Simulation summary

orthorhombic SnSi₂Ge₃ (Pmm2), neutral Ge vacancy (V_{Ge}) (site 6 of 6), 24-atom simulation cell, with respect to the elemental phases by LDA (remark: doubtful: it includes the strain energy of another functional's geometry) → defect formation energy 2.5 eV
rhombohedral Ga₈NP₇ (R3), neutral Ga on the P site (Ga_{P}) (site 3 of 3), 32-atom simulation cell, with respect to the elemental phases by r2SCAN+rVV10 → defect formation energy 1.4 eV
rhombohedral Cd₄Zn₃S₆Se (R3m), neutral interstitial Cd (Cdᵢ), 42-atom simulation cell, with respect to the elemental phases by PBEsol → defect formation energy 2.2 eV
tetragonal HfPt₆Ag (P4/mmm), neutral Ag on the Hf site (Ag_{Hf}), 32-atom simulation cell, with respect to the elemental phases by AM05 (remark: doubtful: it includes the strain energy of another functional's geometry) → defect formation energy 5.0 eV